DFT results

## BaSr₂Zr₃O₉ in #164
DFT (PBEsol) results
remark: doubtful
harmonic average of the effective mass of holes over crystal directions: 1.256 m_e

## cubic CsGeCl₃ in #221
MS2 results
harmonic average of the effective mass of holes over crystal directions: 0.098 m_e
Voigt–Reuss–Hill shear modulus: 12.26 GPa
Young's modulus E in the Hill approximation: 31.48 GPa
second-order elastic constant C11: 51.01 GPa
second-order elastic constant C12: 10.98 GPa

## InSbS₃ in #12
DFT (PBEsol) results
harmonic average of the effective mass of holes over crystal directions: 0.695 m_e

## LiAgIn2Te4 in I-4
DFT (PBEsol) results
harmonic average of the effective mass of holes over crystal directions: 0.229 m_e
Voigt–Reuss–Hill shear modulus: 12.16 GPa
Young's modulus E in the Hill approximation: 32.54 GPa
second-order elastic constant C11: 42.95 GPa
second-order elastic constant C12: 27.82 GPa

## Mo2SSe2Te in Cm, -1.2% uniaxial strain along [001]
PBE+D3(BJ) results
harmonic average of the effective mass of holes over crystal directions: 1.136 m_e
strain energy per atom: 1.683 meV per atom
σ (uniaxial, tension positive): -2.141 GPa

## CsO3Cl in Pmn21, +3% biaxial strain in the (100) plane
DFT (LDA) results
remark: doubtful
harmonic average of the effective mass of holes over crystal directions: 2.696 m_e

## La₂Zr₂O₇ pyrochlore
DFT (PBE) results
remark: doubtful
harmonic average of the effective mass of holes over crystal directions: 0.818 m_e

## Na3SbSeS3 in R3m, -1.5% biaxial strain in the (0001) plane
DFT (r2SCAN) results
harmonic average of the effective mass of holes over crystal directions: 0.935 m_e
strain energy per atom: 1.412 meV per atom
average in-plane stress (tensile positive): -0.643 GPa

## Cs₂NaAlF₆ in #225, lattice fixed to that of Cs₂NaFeF₆
AM05 results
remark: doubtful
harmonic average of the effective mass of holes over crystal directions: 3.800 m_e

## ordered K₀.₄Na₀.₆I in #139
DFT (PBEsol) results
harmonic average of the effective mass of holes over crystal directions: 1.131 m_e
Voigt–Reuss–Hill shear modulus: 7.37 GPa
Young's modulus E in the Hill approximation: 18.87 GPa
second-order elastic constant C11: 22.93 GPa
second-order elastic constant C12: 13.91 GPa

## rock-salt MgS in Fm-3m, +1.8% shear strain between [001] and [110]
DFT (PBE) results
harmonic average of the effective mass of holes over crystal directions: 0.525 m_e
strain energy per atom: 0.976 meV per atom
shearing stress (τ): 0.971 GPa

## Hf₂TiGeO₈ in #8
DFT (r2SCAN) results
remark: doubtful
harmonic average of the effective mass of holes over crystal directions: 5.066 m_e

## NaAgCl₂ in #164, (0001) biaxial strain, ε = -1.5%
DFT (PBE) results
remark: doubtful
harmonic average of the effective mass of holes over crystal directions: 1.372 m_e

## Sc3Y2Al3N8 in Cm, on the lattice of Sc3In2Al3N8
DFT (LDA) results
harmonic average of the effective mass of holes over crystal directions: 0.460 m_e

## W2Mo2Se5Te3 in P3m1, -1% uniaxial strain along [11-20]
rev-vdW-DF2 results
remark: doubtful: the gap is so narrow that the bands may be inverted
harmonic average of the effective mass of holes over crystal directions: 1.571 m_e

## HfSiO₄ in #113
DFT (r2SCAN) results
harmonic average of the effective mass of holes over crystal directions: 2.142 m_e